Simulation summary

1. tetragonal Mg4RhCu3 in P4/mmm: MS0 (remark: doubtful: it includes the strain energy of another functional's geometry) formation energy -0.21 eV per atom
2. tetragonal NbFePt2 in P4/mmm: PBEsol+DMFT largest lasting moment of a d shell in the paramagnet 1.186 μB, largest instantaneous moment of a d shell 2.125 μB, mass enhancement of the quasiparticles 2.321